Calculated properties

According to a fit to the RPA's screening (on r2SCAN's bands), NaCaIBr2 (space group Cmcm) has a range-separation parameter of the model dielectric function of 1.19 Å⁻¹.
At the a fit to the RPA's screening (on r2SCAN's bands) level, HRbS (space group No. 129) shows a range-separation parameter of the model dielectric function of 1.23 Å⁻¹.
At the a fit to the RPA's screening (on r2SCAN's bands) level, CaLi₂Na₂P₂ (space group No. 166) shows a range-separation parameter of the model dielectric function of 1.13 Å⁻¹.
According to a fit to the RPA's screening (on r2SCAN's bands), AlHgInTe₄ (space group No. 82) has a range-separation parameter of the model dielectric function of 1.12 Å⁻¹.
At the a fit to the RPA's screening (on r2SCAN's bands) level, Ba3Ti2GeO9 (space group Cm) shows a range-separation parameter of the model dielectric function of 1.44 Å⁻¹.
At the a fit to the RPA's screening (on r2SCAN's bands) level, CdGa2Se4 (space group R-3m) shows a range-separation parameter of the model dielectric function of 1.20 Å⁻¹.
At the a fit to the RPA's screening (on r2SCAN's bands) level, AsBr₃Sn₃ (space group No. 160) shows a range-separation parameter of the model dielectric function of 1.11 Å⁻¹.
At the a fit to the RPA's screening (on r2SCAN's bands) level, HInSSi (space group No. 11) shows a range-separation parameter of the model dielectric function of 1.17 Å⁻¹.
According to a fit to the RPA's screening (on r2SCAN's bands), AlHgS₂ (space group No. 38) has a range-separation parameter of the model dielectric function of 1.20 Å⁻¹.
According to a fit to the RPA's screening (on r2SCAN's bands), CaN₂Si (space group No. 122) has a range-separation parameter of the model dielectric function of 1.43 Å⁻¹.
According to a fit to the RPA's screening (on r2SCAN's bands), CdZnGe2O6 (space group R3) has a range-separation parameter of the model dielectric function of 1.48 Å⁻¹.
At the a fit to the RPA's screening (on r2SCAN's bands) level, CN₂Pb (space group No. 12) shows a range-separation parameter of the model dielectric function of 1.24 Å⁻¹.
At the a fit to the RPA's screening (on r2SCAN's bands) level, HgLi₂SnTe₄ (space group No. 82) shows a range-separation parameter of the model dielectric function of 1.08 Å⁻¹.
According to a fit to the RPA's screening (on r2SCAN's bands), Cl₃Ge (space group No. 148) has a range-separation parameter of the model dielectric function of 1.21 Å⁻¹.
At the a fit to the RPA's screening (on r2SCAN's bands) level, LiNaS (space group No. 194) shows a range-separation parameter of the model dielectric function of 1.18 Å⁻¹.
At the a fit to the RPA's screening (on r2SCAN's bands) level, ordered Rb₀.₅Na₀.₅Br (space group No. 166) shows a range-separation parameter of the model dielectric function of 1.18 Å⁻¹.